Simulation summary

AgNiTi₄ in P4/mmm by r2SCAN → c33 162.4 GPa, c44 76.95 GPa, ν_VRH 0.317, longitudinal sound velocity v_l (polycrystalline) 5.764 km s⁻¹, S-wave velocity of the polycrystalline material 2.986 km s⁻¹, θ_D from elastic constants 396.8 K
Ti2NbSb in P4/mmm by PBEsol → c33 278.9 GPa, c44 75.90 GPa, ν_VRH 0.279, longitudinal sound velocity v_l (polycrystalline) 5.695 km s⁻¹, S-wave velocity of the polycrystalline material 3.155 km s⁻¹, θ_D from elastic constants 402.4 K
Co₂RhSc₃ in P4/mmm by PBEsol → c33 233.7 GPa, c44 57.22 GPa, highest spin moment of any atom 0.321 μ_B, ν_VRH 0.302, longitudinal sound velocity v_l (polycrystalline) 5.791 km s⁻¹, S-wave velocity of the polycrystalline material 3.085 km s⁻¹
HfZr2Zn3 in P4/mmm by PBEsol → c33 157.2 GPa, c44 81.97 GPa, ν_VRH 0.312, longitudinal sound velocity v_l (polycrystalline) 4.681 km s⁻¹, S-wave velocity of the polycrystalline material 2.447 km s⁻¹, θ_D from elastic constants 313.0 K
Cu₂Pt₃W in P4/mmm by PBEsol → c33 289.7 GPa, c44 133.7 GPa, ν_VRH 0.318, longitudinal sound velocity v_l (polycrystalline) 4.619 km s⁻¹, S-wave velocity of the polycrystalline material 2.386 km s⁻¹, θ_D from elastic constants 331.0 K
AlZrMg in P6̄2m by PBEsol → c33 139.9 GPa, c44 85.07 GPa, ν_VRH 0.195, longitudinal sound velocity v_l (polycrystalline) 6.551 km s⁻¹, S-wave velocity of the polycrystalline material 4.033 km s⁻¹, θ_D from elastic constants 492.2 K
Ir₆MoV in P6̄m2 by PBEsol → c33 713.5 GPa, c44 188.4 GPa, ν_VRH 0.253
In₂Au₂Ni₃ in R3̄m by PBEsol → c33 186.9 GPa, c44 23.25 GPa, ν_VRH 0.400
InSiS3 in P-31m by rev-vdW-DF2 → c33 34.20 GPa, c44 7.42 GPa, ν_VRH 0.264
NbV2C2 in R-3m by PBEsol → c33 434.5 GPa, c44 102.5 GPa, ν_VRH 0.265, longitudinal sound velocity v_l (polycrystalline) 8.039 km s⁻¹, S-wave velocity of the polycrystalline material 4.543 km s⁻¹, θ_D from elastic constants 678.4 K
AuPt₂Te₃ in P3̄m1 by PBEsol → c33 101.2 GPa, c44 25.16 GPa, ν_VRH 0.362, longitudinal sound velocity v_l (polycrystalline) 3.085 km s⁻¹, S-wave velocity of the polycrystalline material 1.433 km s⁻¹, θ_D from elastic constants 169.7 K
NiMnBaP₂ in I4̄m2 by PBEsol → c33 129.7 GPa, c44 56.21 GPa, ν_VRH 0.234, longitudinal sound velocity v_l (polycrystalline) 5.482 km s⁻¹, S-wave velocity of the polycrystalline material 3.229 km s⁻¹, θ_D from elastic constants 410.5 K